| crystal | space group | system | functional | result |
|---|---|---|---|---|
| hexagonal RbHf$_2$Zr$_3$N$_6$ | P$\bar{6}$m2, No. 187 | - | DFT (r2SCAN) | calculated band gap E$_g$ 0.00 eV |
| tetragonal BaY$_2$PdO$_5$ | P4/mbm, No. 127 | - | G0W0@r2SCAN | G0W0-corrected r2SCAN minimum direct band gap 4.26 eV; energy difference between the lowest direct and fundamental quasiparticle gaps (G₀W₀, r²SCAN starting point) 0.14 eV |
| hexagonal Zr$_6$AuSn$_2$ | P$\bar{6}$2m, No. 189 | - | r2SCAN+rVV10 | magnetization M 0.00 μB per atom |
| BiSbO3 | Pna21 | - | DFT (r2SCAN) | calculated minimum vertical gap between the valence and conduction bands 2.87 eV |
| tetragonal ScWN$_3$ | I4/m, No. 87 | - | DFT (r2SCAN) | crystal density 6.62 g cm⁻³; energy relative to competing phases 127 meV atom⁻¹; cohesive energy E$_c$ 6.29 eV atom⁻¹ |
| triclinic Be$_2$Si$_2$SbAs$_3$ | P1, No. 1 | - | DFT (r2SCAN) | volume 20.3 Å³/atom |
| orthorhombic MnSc$_2$Mo$_2$O$_{12}$(100) surface | Pbcn, No. 60 | slab: large | the study of adsorption in HSE06+D4 (starting from r2SCAN's structures) | energy of adsorption of OH from the D4-corrected HSE06 hybrid functional 2.16 eV |
| monoclinic Li$_2$SnO$_3$ | C2/c, No. 15 | - | DFT (r2SCAN) | G-modulus 76 GPa; Young's modulus 187 GPa |
| monoclinic SrLaGaZrO$_6$ | P2$_1$, No. 4 | - | HSEsol | calculated band gap E$_g$ 6.31 eV |
| Na2CdSe2 | Ibam | - | r2SCAN+rVV10 | calculated band gap E$_g$ 1.82 eV |
| hexagonal Ru$_3$Pt | P$\bar{6}$m2, No. 187 | - | DFT (r2SCAN) | crystal density 14.81 g cm⁻³; energy relative to competing phases 22 meV atom⁻¹; cohesive energy E$_c$ 6.14 eV atom⁻¹; density of states at the Fermi level 0.76 per eV per atom |
| Ba2LaSbO6 | C2/m | - | DFT (r2SCAN) | ΔE$_f$ -2.86 eV atom⁻¹ |